When Mg2Zn3S4Se in Imm2 is calculated with MS1 (remark: doubtful: it includes the strain energy of another functional's geometry), the enthalpy of formation is -1.06 eV atom⁻¹. We ran PBEsol on CsZnSb in P6_3/mmc and found that its enthalpy of formation is -0.37 eV atom⁻¹.